1. 3C-silicon carbide, W atom occupying a Si lattice site (W_{Si}), 3C polytype, charge +1, spin 1/2, about D2d symmetry, nucleus: C with 3 Si at 1.89 to 1.91 Å and 1 W at 1.99 Å, 1.99 Å from the atom with the most spin, mean of 4 alike: DD-PBE0 on HSE06 geometries isotropic ¹³C hyperfine coupling constant -13.8 MHz, dipolar part of the ¹³C hyperfine interaction, (A∥ − A_iso)/2 1.52 MHz, net spin within the atom's Voronoi cell 0.026 electrons